## TmInSnCl6 (P312)
r2SCAN+rVV10 results
nearest-neighbour bond length d(Tm–Cl): 2.60 Å
nearest-neighbour bond length d(Sn–Cl): 2.83 Å
nearest-neighbour bond length d(In–Cl): 3.14 Å

## CrNi5P (P4/mmm)
r²SCAN results
remark: metallic, and in good metals electrons carry most of the heat
K/μ: 2.41
longitudinal sound velocity: 6.27 km s⁻¹
transverse acoustic velocity: 3.24 km s⁻¹
Debye sound velocity v_D: 3.63 km s⁻¹
θ_D: 481 K
minimum lattice thermal conductivity: 1.4 W/(m·K)